At the r2SCAN+rVV10 level, Ba2Sn (Fm-3m) shows a magnetization M of 0.00 μ_B/atom.